First-principles data

1. GaAlMg3Se6 (R3m), +3% uniaxial strain along [1-100]: PET-OMAD-S+D3(BJ) (machine-learned potential) softest optical mode frequency at q = 0 (negative if unstable) 16.17 cm^-1
2. Rb2K2SeS (Pmn21), +1% biaxial strain in the (010) plane, other dimensions held: r2SCAN softest optical mode frequency at q = 0 (negative if unstable) 44.34 cm^-1, mean high-frequency relative permittivity 3.321, mean long-wavelength refractive index 1.823
3. CaLa2Cu (P4mm): PET-MAD-S 1.6 (machine-learned potential) softest optical mode frequency at q = 0 (negative if unstable) 55.75 cm^-1
4. HfIn3N4 (Pm-3m): GFN1-xTB (tight binding) softest optical mode frequency at q = 0 (negative if unstable) -195.9 cm^-1
5. ordered Ta0.5Nb0.5As0.5P0.5 (Pmm2): r2SCAN softest optical mode frequency at q = 0 (negative if unstable) 72.46 cm^-1
6. Co3AsTe4 (I-42m): r2SCAN (remark: doubtful: the run may have ended in a false, metastable or unconverged electronic or spin state) softest optical mode frequency at q = 0 (negative if unstable) -433.2 cm^-1
7. In2PbBr2I2 (C2/m): PBEsol softest optical mode frequency at q = 0 (negative if unstable) 27.70 cm^-1, mean high-frequency relative permittivity 7.328, mean long-wavelength refractive index 2.707
8. B20 CoSi (P213), +3% uniaxial strain along [111], other dimensions held: MACE-MPA-0 (machine-learned potential) softest optical mode frequency at q = 0 (negative if unstable) 153.1 cm^-1
9. ZrTiZn4 (F-43m): r2SCAN softest optical mode frequency at q = 0 (negative if unstable) 111.8 cm^-1
10. LiVOsPb (F-43m): PET-MAD-S 1.6 (machine-learned potential) softest optical mode frequency at q = 0 (negative if unstable) 141.2 cm^-1
11. Ba3HgN2O (P4/mmm): SevenNet-0 (machine-learned potential) softest optical mode frequency at q = 0 (negative if unstable) -45.94 cm^-1
12. AlRbSe2 (R-3m): r2SCAN softest optical mode frequency at q = 0 (negative if unstable) 72.88 cm^-1, κl,avg (300 K) 2.464 W/m·K, in-plane (⊥ c) lattice thermal conductivity at 300 K 2.699 W/m·K, κL,c(300 K) 1.994 W/m·K, average lattice thermal conductivity of the isotopically pure crystal at 300 K 2.485 W/m·K